Simulation summary

At the LAK level, In3PS3 (space group Pmn21) shows a volume of 28 Å³ per atom.

At the r2SCAN meta-GGA level, the (107) surface of Re3Ni4 (space group I4/mmm) (no spin) shows a surface energy of 2.5 J/m².

At the r2SCAN+U level, rhombohedral ZnNiO<sub>2</sub> (zinc nickel oxide) (space group R-3m) shows a volume of 9 Å³ per atom.

According to r2SCAN+rVV10, rhombohedral Ta-Nb-Ru compound Ta<sub>4</sub>Nb<sub>4</sub>Ru (space group R3) has a computed band gap of 0.0 eV.

Experimentally, Ca5(PO4)3F (P63/m) has a density of 3.2 g/cm³ (fluorapatite, specific gravity). According to r2SCAN meta-GGA, hexagonal Ca<sub>5</sub>(PO<sub>4</sub>)<sub>3</sub>F (space group P6<sub>3</sub>/m) has a density of 3.21 g/cm³, an energy above competing phases of -40 meV/atom and a cohesive energy of 5.90 eV/atom.

At the r2SCAN+rVV10, for the best-conducting or the mean polarisation level, Sr7Au5 (space group C2/m) shows an energy of the lowest plasmon for the best-conducting or the mean polarisation of 3.48 eV.

According to r2SCAN meta-GGA, the (11-21) facet of hexagonal Hf<sub>5</sub>Al<sub>3</sub>N (hafnium aluminum nitride) (space group P6<sub>3</sub>/mcm) has a surface energy of 2.1 J/m².

According to r2SCAN+rVV10, α-Hf<sub>2</sub>O(PO<sub>4</sub>)<sub>2</sub> has a density of 5.61 g/cm³, an energy above competing phases of -27 meV/atom and a cohesive energy of 6.70 eV/atom.

At the r2SCAN meta-GGA level, orthorhombic Mg-Cr-Ga compound Mg<sub>2</sub>CrGa<sub>3</sub> (space group Amm2) shows a density of 4.86 g/cm³, an energy above competing phases of 93 meV/atom, a cohesive energy of 2.66 eV/atom and a states at Fermi level of 0.32 per eV per atom.

At the r2SCAN meta-GGA level, triclinic Pr<sub>2</sub>SiO<sub>4</sub>(CN<sub>2</sub>) (space group P-1) shows a density of 5.04 g/cm³ and an energy above competing phases of -27 meV/atom.

According to r2SCAN+rVV10, NaCu3As2 (space group C2/m) has a shear modulus of 29 GPa and a Young's modulus of 78 GPa.

At the r2SCAN meta-GGA level, orthorhombic ScCoGe (scandium cobalt germanide) (space group Pnma) shows a formation energy of -0.7 eV per atom.

At the linear response in PBEsol level, hexagonal YAgSi (yttrium silver silicide) (space group P-62m) shows an electron-phonon coupling λ of 0.13.

At the r2SCAN+U level, YCu3Cr4O12 (space group Im-3) shows a net magnetic moment of 0.3 μB per atom.

According to r2SCAN meta-GGA, monoclinic Cu<sub>2</sub>ZnSiTe<sub>3</sub>S (space group Cm) has a lattice thermal conductivity in its best direction at 300 K by the Boltzmann equation in r2SCAN of 6.51 W/(m K).

In the lab, La2O2S (P-3m1) shows a thermal conductivity of 0.05 W/(cm K), or 5 W/(m K) (hexagonal, single crystal). At the Boltzmann equation in PBEsol level, hexagonal La<sub>2</sub>O<sub>2</sub>S (temperature: 300) shows a mean lattice thermal conductivity at 300 K by the Boltzmann equation in PBEsol of 11.06 W/(m K), a lattice thermal conductivity in its worst direction at 300 K by the Boltzmann equation in PBEsol of 8.76 W/(m K), a ratio of the best direction's lattice thermal conductivity to the worst's at 300 K by the Boltzmann equation in PBEsol of 1.40, a mean width of the phonons, as a share of their frequency, at 300 K by the Boltzmann equation in PBEsol of 1.71 % and a share of the lattice thermal conductivity that is tunnelling between modes at 300 K by the Boltzmann equation in PBEsol of 1.12 %.

According to r2SCAN+rVV10, trigonal Y<sub>3</sub>Bi<sub>2</sub>Se (yttrium bismuth selenide) (space group P-3m1) has a density of 7.39 g/cm³, an energy above competing phases of 18 meV/atom, a cohesive energy of 4.89 eV/atom and a states at Fermi level of 0.28 per eV per atom.

According to r2SCAN meta-GGA, monoclinic Ni<sub>19</sub>Ge<sub>12</sub> (nickel germanide) (space group C2) has a width of the hyperbolic range of photon energy of 0.00 eV, a chroma C* of 11, a lightness L* of 75, a redness a* of 1, a yellowness b* of 11 and a least plasma energy over polarisations of 2.54 eV.

At the HSE06 hybrid DFT level, tetragonal In<sub>2</sub>GeS (space group I-42d) shows a computed least direct gap of 0.62 eV.

According to HSE06 hybrid DFT, monoclinic NiTeO<sub>4</sub> (space group P2<sub>1</sub>/c) has a free path beyond which half of the heat is carried at 300 K by the Boltzmann equation in HSE06 of 58.7 nm and a share of the heat-carrying phonons' scattering that is by four-phonon collisions at 300 K by the Boltzmann equation in HSE06 of 4.2 %.

According to Boltzmann equation in r2SCAN+rVV10, 2H-PbI<sub>2</sub> (temperature: 300) has a mean lattice thermal conductivity in r2SCAN with dispersion forces at 300 K of 0.83 W/(m K), a lattice thermal conductivity in its worst direction at 300 K by the Boltzmann equation in r2SCAN of 0.49 W/(m K), a ratio of the best direction's lattice thermal conductivity to the worst's at 300 K by the Boltzmann equation in r2SCAN of 2.03, a mean width of the phonons, as a share of their frequency, at 300 K by the Boltzmann equation in r2SCAN of 4.69 % and a share of the lattice thermal conductivity that is tunnelling between modes at 300 K by the Boltzmann equation in r2SCAN of 5.69 %.

At the r2SCAN meta-GGA level, tetragonal ordered Mg<sub>0.25</sub>Zn<sub>0.75</sub>Te (space group I-42m) shows a lattice thermal conductivity in its best direction at 300 K by the Boltzmann equation in r2SCAN of 12.77 W/(m K).

According to HSE06, with r2SCAN's spin-orbit correction, monoclinic Sb<sub>4</sub>(P<sub>2</sub>Se<sub>6</sub>)<sub>3</sub> (space group P2<sub>1</sub>/c) has a computed band gap in the photodiode of 2.03 eV.

At the r2SCAN meta-GGA level, Pd3S4 (space group Fd-3m) shows a shear modulus of 28 GPa and a Young's modulus of 79 GPa.

According to r2SCAN+D4, orthorhombic ScGeTe<sub>4</sub> (space group Cmc2<sub>1</sub>) has a volume of 30 Å³ per atom.

At the r2SCAN meta-GGA level, the (11-2) facet of α-BaHf(PO<sub>4</sub>)<sub>2</sub> shows an ionization potential of 7.2 eV.

According to r2SCAN meta-GGA, cubic Yb-Pd compound YbPd (space group Pm-3m) (remark: the magnetic order is undecided) has a largest atomic moment of 0.30 μB, a magnetisation of 0.00 T, a size of the spin polarisation at Fermi level of 0.00 % and a lead of parallel spins over the best other order of -4 meV per magnetic atom.

According to r2SCAN meta-GGA, tetragonal Dy-Al compound Dy<sub>3</sub>Al<sub>4</sub> (space group P-4m2) has a ratio of the second-greatest to the greatest of the three principal plasma energies of 1, a share of sunlight that a flat surface absorbs of 42 %, a transmittance of daylight through a film 200 nm thick of 0.00 %, a plasmonic quality −ε1/ε2 at 555 nm of 0.01, a reflectance at 555 nm of 49 % and a contrast of the reflectance between polarisations at 555 nm of 1 points.

At the r2SCAN+rVV10 level, orthorhombic Sr-Ca-Sn compound SrCaSn (space group Pnma) shows a computed band gap of 0.6 eV.

At the r2SCAN+U level, triclinic LaNiO<sub>2</sub>(O<sub>2</sub>) (space group P-1) (remark: without scattering by spins) shows a lattice thermal conductivity along a at 300 K by the Boltzmann equation in r2SCAN+U of 7.47 W/(m K), a lattice thermal conductivity along b at 300 K by the Boltzmann equation in r2SCAN+U of 6.99 W/(m K), a lattice thermal conductivity along c at 300 K by the Boltzmann equation in r2SCAN+U of 5.48 W/(m K), a lattice thermal conductivity in its best direction at 300 K by the Boltzmann equation in r2SCAN+U of 10.17 W/(m K) and a mean lattice thermal conductivity with one isotope of each element at 300 K by the Boltzmann equation in r2SCAN+U of 7.20 W/(m K).

According to r2SCANh, Sm3CuGeS7 (space group P63) has a static dielectric constant of 15.

At the r2SCAN meta-GGA level, cubic Mo-Tc compound MoTc (space group Pm-3m) shows a net magnetic moment of 0.0 μB per atom.